DFT results

We ran HSE06 on r2SCAN geometries on an In atom (neighbours O at 2.05, 2.09, 2.12, 2.32, 2.38 and 2.48 Å; nearest metal Zn at 3.13 Å; 4.02 Å from the defect) at an O vacancy (charge +1; the missing O was bonded to 1 In, 1 Ga and 2 Zn; nearest metals Ga at 1.8 Å, In at 2.0 Å, Zn at 2.6 Å, Zn at 2.8 Å and Zn at 2.9 Å) in amorphous In-Ga-Zn-O (In:Ga:Zn = 3:1:2) (remark: not checked against measurements; a learned potential made the glass; the structure isn't a minimum in HSE06; this method's Ga and In couplings were 30 to 70% too small in two measured radicals; the isotropic part lacks core polarization; this form is never the stable one in HSE06) and found that its isotropic ¹¹⁵In hyperfine coupling is 77.2 MHz, its principal ¹¹⁵In hyperfine value (smallest in size) is 71.9 MHz, its principal ¹¹⁵In hyperfine value (middle in size) is 73.1 MHz and its principal ¹¹⁵In hyperfine value (largest in size) is 86.5 MHz.
We ran B2GP-PLYP-D3(BJ)//ωB97X-D3(BJ) on the gas-phase ion-pair formation e⁻ + SeMe2 → SeMe⁻ + CH3⁺ + e⁻ (remark: not checked against measurements) and found that its thermochemical threshold energy at 0 K is 10.67 eV.
When Sb on Ca's site in CaF2 (Fm-3m) is calculated with r2SCAN meta-GGA (remark: a lower state may be missing), the unpaired electrons (charge -4) is 1 and the unpaired electrons (charge -5) is 0.0.
We ran PBEsol on HSE06 geometries on Mg on In's site next to a vacancy of In in bixbyite In2O3 (Ia-3) (charge -1, spin 1/2, on the In site with 6 O at a mean 2.18 Å and the In site with 6 O at a mean 2.19 Å, about C1 symmetry, nucleus: In with 6 O at 2.14 to 2.42 Å, 3.28 Å from the atom with the most spin) (remark: the isotropic part lacks core polarization) and found that its isotropic ¹¹⁵In hyperfine coupling a is -34.0 MHz and its axial ¹¹⁵In hyperfine coupling b (A∥ = a + 2b) is 0.81 MHz.
We ran optB88-vdW//rev-vdW-DF2 on N2H4* → 2 NH2* on Cp-precovered Mo(110) (2.3 Cp/nm²) (1.75 nm² of surface per periodic cell) (remark: the same calculation in rev-vdW-DF2 missed its lab check on clean surfaces' barriers) and found that its activation barrier from the adsorbed reactant is 0.17 eV and its reverse activation barrier from the separately adsorbed products is 3.09 eV.
When pseudomorphic Pb/TaC(100) with a clean substrate surface is calculated with rev-vdW-DF2 (remark: the same calculation in r2SCAN+rVV10 missed its lab check on wetting; a layer relaxed to another structure in this method), the energy per atom to add monolayer 2 from the unstrained bulk metal is 0.16 eV and the energy per atom to add monolayer 3 from the unstrained bulk metal is 0.11 eV.
We ran LC-ωPBE-D3(BJ)/SMD//B3LYP-D4 with no outer waters on the aqueous conversion of [Cu(C6H4O2)2]²⁻ (square planar, doublet, ligand bound by 4 phenolic O) to [Cu(C6H4O2)(C6H5O2)(OH)]²⁻ (square planar, doublet, ligand bound by 3 phenolic O, protonated at phenolic O) (balanced by liquid water; ligand, in any protonation state: catecholate) (remark: not checked against measurements) and found that its standard Gibbs energy change at 25 °C is 40.2 kJ/mol.
We ran PBEsol ΔSCF on r2SCAN+rVV10 geometries on a C atom (bonded to 2 N, and to Ru of the surface) of intact adsorbed 1,3-dimethylimidazol-2-ylidene on Ru(0001) with one fcc-bound H atom per top-layer Ru atom (at a coverage of 0.99/nm²) (remark: not checked against measurements; at best metastable, as a reacted form is lower) and found that its core-level C 1s binding-energy shift (relative to C bonded to 2 N in gaseous IMe, after adding the adsorbate-free surface's work function) is 0.94 eV.